Computed values

Al₈P₇As in Cm, -1% biaxial strain in the (010) plane
functional: PET-OMAD-S (machine-learned potential)
strain energy E_s: 1.998 meV/atom
mean in-plane stress (negative in compression): -1.494 GPa

SrSbSe₂F in P4/nmm, -1.2% biaxial strain in the (001) plane
functional: SevenNet-l3i5+D3(BJ) (machine-learned potential)
strain energy E_s: 2.562 meV/atom
mean in-plane stress (negative in compression): -1.472 GPa

Ba₄GaTaO₈ in C2/m, +3.6% uniaxial strain along [100], other dimensions held
functional: MACE-MPA-0 (machine-learned potential)
strain energy E_s: 10.09 meV/atom
uniaxial stress σ (positive in tension): 5.029 GPa

GaAlO₃ in R3c, -0.75% biaxial strain in the (10-10) plane
functional: PBEsol
strain energy E_s: 1.539 meV/atom
mean in-plane stress (negative in compression): -3.280 GPa